DFT results

[r2SCAN] hexagonal germania (P6422) (remark: doubtful: it includes the strain energy of another functional's geometry): formation energy = -1.70 eV atom⁻¹; vs measured: GeO2 (phase not stated): formation enthalpy = -580 kJ/mol, or -2 eV/atom (298 K)